DFT results

Compound	Case	Theory	Remark	Result
Ruddlesden-Popper Sr2TiO4 with 1 La for Sr and 1 Na for Sr in 4 formula units	lowest arrangement found, stress-free, space group Cm, the ideal Ruddlesden-Popper cell's axes a ≤ b, single domain at 0 K and fixed strain	DFT-PBEsol	the same calculation in r2SCAN+rVV10 missed its lab check; the cell is polar, so this may be a frozen ferroelectric's response	directionally averaged static relative permittivity εr 51.3; static k-value in the a direction 70.0; static relative permittivity along the b axis 64.1; static permittivity εc 19.7
Ce-alloyed polar Pca2₁ Hf0.5Zr0.5O2 with Ce on 3.12% of cation sites	stress-free, Zr16Hf15CeO64 SQS supercell, one configuration	DFT (LDA)	-	mean static dielectric constant at fixed strain 23.5; static dielectric constant along the long a axis at fixed strain 20.7; static relative permittivity εr along the b axis at constant strain 25.7; static k value along the polar c axis at fixed strain 24.1
polar Pca2₁ ZrO2 with cation-site fractions of 6.25% Ga and 6.25% Ta	stress-free, Zr28Ga2Ta2O64 SQS supercell, one configuration	DFT (LDA)	-	mean static dielectric constant at fixed strain 25.4; static dielectric constant along the long a axis at fixed strain 21.1; static relative permittivity εr along the b axis at constant strain 27.7; static k value along the polar c axis at fixed strain 27.4
Pca21-phase ZrO2 doped with 12.5% La and 6.25% Ce (cation-site basis) and containing 3.12% compensating O vacancies (O-site basis)	stress-free, Zr26La4Ce2O62 SQS supercell, one configuration	DFT (r2SCAN)	the polar phase is strongly distorted	mean static dielectric constant at fixed strain 30.6; static dielectric constant along the long a axis at fixed strain 25.9; static relative permittivity εr along the b axis at constant strain 30.8; static k value along the polar c axis at fixed strain 35.0
monoclinic (P21/c) HfO2 with Cd on 9.38% of the cation sites and compensating vacancies on 4.69% of the O sites	stress-free, one quasi-random Hf29Cd3O61 cell	hybrid DFT (HSE06)	-	mean static dielectric constant at fixed strain 17.0; smallest principal component of the clamped static dielectric tensor 15.0; intermediate principal component of the static permittivity tensor (clamped) 17.6; largest eigenvalue of the static dielectric tensor at fixed strain 18.5
tetragonal (P42/nmc) HfO2 with Gd on 6.25% of the cation sites, Sc on 6.25% of the cation sites and compensating vacancies on 3.12% of the O sites	stress-free, one quasi-random Hf28Gd2Sc2O62 cell	DFT (r2SCAN)	the same calculation in r2SCAN+rVV10 missed its lab check; the tetragonal cell is distorted, and is tetragonal only on average	mean static dielectric constant at fixed strain 26.4; smallest principal component of the clamped static dielectric tensor 22.0; intermediate principal component of the static permittivity tensor (clamped) 26.7; largest eigenvalue of the static dielectric tensor at fixed strain 30.5
Gd/Ta co-doped tetragonal ZrO2 (P42/nmc) with 6.25% Gd and 6.25% Ta on the cation sites	stress-free, Zr28Gd2Ta2O64 SQS supercell, one configuration	DFT (LDA)	the same calculation in r2SCAN+rVV10 missed its lab check	mean static dielectric constant at fixed strain 46.9; smallest principal component of the clamped static dielectric tensor 26.3; intermediate principal component of the static permittivity tensor (clamped) 47.2; largest eigenvalue of the static dielectric tensor at fixed strain 67.2
Si-doped monoclinic HfO2 (P21/c) with 6.25% of cation sites substituted	+3% biaxial strain relative to the polar phase's (001) plane, lowest-energy orientation for this phase, one Hf30Si2O64 SQS cell	DFT-PBEsol	not checked against measurements	mean static dielectric constant at fixed strain 18.2; εr,⊥ (static, clamped), long axis and twofold axis in the film's plane 19.9; orientationally averaged ε∞ 4.84; smallest principal component of the clamped static dielectric tensor 15.8; intermediate principal component of the static permittivity tensor (clamped) 18.6; largest eigenvalue of the static dielectric tensor at fixed strain 20.1
polar orthorhombic (Pca21) ZrO2 with S on 3.12% of the anion sites	fully relaxed Zr32O62S2 supercell	r2SCAN+rVV10	-	mean static dielectric constant at fixed strain 26.1; static dielectric constant along the long a axis at fixed strain 22.8; static relative permittivity εr along the b axis at constant strain 27.4; static k value along the polar c axis at fixed strain 28.1
rutile-based superlattice of TiO2 and ZrO2 layered parallel to the (110) plane	1 and 3 cation planes in turn, stress-free, space group Pm, the ideal rutile cell's axes a ≤ b, single domain at 0 K and fixed strain	DFT (LDA)	the same calculation in r2SCAN+rVV10 missed its lab check; the cell is polar, so this may be a frozen ferroelectric's response; undoped rutile TiO2 comes out much too soft	directionally averaged static relative permittivity εr 36.6; out-of-plane static dielectric constant 40.0; static k-value in the a direction 37.5; static relative permittivity along the b axis 37.5; static permittivity εc 34.8
TiO2 crystallized in the anatase phase	film orientation: (112), biaxial strain: -2%, space group: C2/c, axes: ideal anatase cell with a ≤ b, single domain, fixed strain, 0 K	r2SCAN+rVV10 with PBEsol's Born charges and ε∞	this method missed its lab check	directionally averaged static relative permittivity εr 44.3; zero-frequency dielectric constant for E ⊥ film plane 54.8; static k-value in the a direction 53.0; static relative permittivity along the b axis 53.0; static permittivity εc 27.0
polar Pca2₁ Hf0.5Zr0.5O2 with cation-site fractions of 6.25% Al and 6.25% Ta	stress-free, Hf14Zr14Al2Ta2O64 SQS supercell, one configuration	DFT (LDA)	-	mean static dielectric constant at fixed strain 23.2; static dielectric constant along the long a axis at fixed strain 19.8; static relative permittivity εr along the b axis at constant strain 25.4; static k value along the polar c axis at fixed strain 24.4
monoclinic (P21/c) HfO2 with Y on 12.5% of the cation sites and Ta on 12.5% of the cation sites	stress-free, one quasi-random Hf24Y4Ta4O64 cell	hybrid DFT (HSE06)	-	mean static dielectric constant at fixed strain 18.1; smallest principal component of the clamped static dielectric tensor 15.0; intermediate principal component of the static permittivity tensor (clamped) 18.5; largest eigenvalue of the static dielectric tensor at fixed strain 20.6
polar orthorhombic (Pca21) ZrO2 with Y on 6.25% of the cation sites and compensating vacancies on 1.56% of the O sites	(111) thin film under -3% biaxial strain, one quasirandom Zr30Y2O63 supercell	DFT (r2SCAN)	not checked against measurements	mean static dielectric constant at fixed strain 27.1; static dielectric constant normal to the film at fixed strain 27.0; orientationally averaged ε∞ 4.95; static dielectric constant along the long a axis at fixed strain 20.7; static relative permittivity εr along the b axis at constant strain 25.9; static k value along the polar c axis at fixed strain 34.7
(Ba, Nb) co-doped monoclinic HfO2 (P21/c) with 3.12% Ba and 6.25% Nb on the cation sites	stress-free, Hf29Nb2BaO64 SQS supercell, one configuration	r2SCAN+rVV10	-	mean static dielectric constant at fixed strain 19.0; smallest principal component of the clamped static dielectric tensor 15.1; intermediate principal component of the static permittivity tensor (clamped) 20.1; largest eigenvalue of the static dielectric tensor at fixed strain 21.7
perovskite-phase SrTiO3 with 2 scandium substituted for titanium and 1 oxygen vacancy for every 8 formula units	0 K clamped monodomain response, lowest-energy atomic arrangement found, zero-stress geometry in P1, axes apc ≤ bpc ≤ cpc	r2SCAN+rVV10 with PBEsol's Born charges and ε∞	this method missed its lab check; a very soft mode makes the permittivity uncertain along one axis; the cell is polar, so this may be a frozen ferroelectric's response; omits the quantum motion that keeps real SrTiO3 non-polar	directionally averaged static relative permittivity εr 141; static k-value in the a direction 141; static relative permittivity along the b axis 186; static permittivity εc 95.8
Ruddlesden-Popper Sr2TiO4	(001) film at -3% biaxial strain, space group Cmce, the ideal Ruddlesden-Popper cell's axes a ≤ b, single domain at 0 K and fixed strain	DFT-PBEsol	the same calculation in r2SCAN+rVV10 missed its lab check	directionally averaged static relative permittivity εr 38.5; zero-frequency dielectric constant for E ⊥ film plane 24.3; static k-value in the a direction 45.5; static relative permittivity along the b axis 45.5; static permittivity εc 24.3
monoclinic (P21/c) ZrO2 with Si on 6.25% of the cation sites	clamped to the polar phase's (001) plane at 0% biaxial strain, in its own lowest orientation, one quasi-random Zr30Si2O64 cell	DFT-PBEsol	not checked against measurements	mean static dielectric constant at fixed strain 19.9; static κ normal to the film at fixed strain, long axis out-of-plane, 2-fold axis in-plane 17.8; orientationally averaged ε∞ 5.16; smallest principal component of the clamped static dielectric tensor 17.4; intermediate principal component of the static permittivity tensor (clamped) 19.1; largest eigenvalue of the static dielectric tensor at fixed strain 23.3
polar Pca2₁ ZrO2 with cation-site fractions of 3.12% In and 3.12% Nb	stress-free, Zr30InNbO64 SQS supercell, one configuration	DFT (LDA)	-	mean static dielectric constant at fixed strain 24.8; static dielectric constant along the long a axis at fixed strain 21.6; static relative permittivity εr along the b axis at constant strain 27.1; static k value along the polar c axis at fixed strain 25.8
Sn-doped monoclinic HfO2 (P21/c) with 12.5% of cation sites substituted	stress-free, Hf28Sn4O64 SQS supercell, one configuration	DFT-PBEsol	-	mean static dielectric constant at fixed strain 18.0; smallest principal component of the clamped static dielectric tensor 14.9; intermediate principal component of the static permittivity tensor (clamped) 18.6; largest eigenvalue of the static dielectric tensor at fixed strain 20.6
Hf0.5Zr0.5O2:Sc (6.25 cat%) in the monoclinic P21/c phase with compensating V_O on 1.56% of sites	-2% biaxial strain relative to the polar phase's (001) plane, lowest-energy orientation for this phase, one Hf15Zr15Sc2O63 SQS cell	DFT (r2SCAN)	not checked against measurements	mean static dielectric constant at fixed strain 17.7; static κ normal to the film at fixed strain, long axis out-of-plane, 2-fold axis in-plane 15.5; orientationally averaged ε∞ 4.69; smallest principal component of the clamped static dielectric tensor 15.1; intermediate principal component of the static permittivity tensor (clamped) 18.7; largest eigenvalue of the static dielectric tensor at fixed strain 19.2
perovskite-phase SrTiO3 with 1 calcium substituted for titanium and 1 oxygen vacancy for every 8 formula units	0 K clamped monodomain response, lowest-energy atomic arrangement found, zero-stress geometry in P1, axes apc ≤ bpc ≤ cpc	DFT (LDA)	the same calculation in r2SCAN+rVV10 missed its lab check; a very soft mode makes the permittivity uncertain along one axis; the cell is polar, so this may be a frozen ferroelectric's response; omits the quantum motion that keeps real SrTiO3 non-polar	directionally averaged static relative permittivity εr 98.5; static k-value in the a direction 58.6; static relative permittivity along the b axis 133; static permittivity εc 104
Si/Ce co-doped tetragonal HfO2 (P42/nmc) with 6.25% Si and 6.25% Ce on the cation sites	stress-free, Hf28Si2Ce2O64 SQS supercell, one configuration	DFT (r2SCAN)	the same calculation in r2SCAN+rVV10 missed its lab check; the tetragonal cell is distorted, and is tetragonal only on average; the cell is held, and may deform if free; linear only in small fields	mean static dielectric constant at fixed strain 39.6; smallest principal component of the clamped static dielectric tensor 19.3; intermediate principal component of the static permittivity tensor (clamped) 45.4; largest eigenvalue of the static dielectric tensor at fixed strain 54.0
Sr-site-substituted SrTiO3 in the perovskite structure (4 Ca per 8 f.u.)	one quasi-random cell, (111) film at 0% biaxial strain, space group P1, pseudocubic axes a ≤ b ≤ c, single domain at 0 K and fixed strain	DFT (LDA)	the same calculation in r2SCAN+rVV10 missed its lab check; the perovskite cell's tilts and polarity may come from its cation order; a very soft mode makes the permittivity uncertain normal to the film; the cell is polar, so this may be a frozen ferroelectric's response; omits the quantum motion that keeps real SrTiO3 non-polar	directionally averaged static relative permittivity εr 276; zero-frequency dielectric constant for E ⊥ film plane 252; static k-value in the a direction 126; static relative permittivity along the b axis 650; static permittivity εc 46.8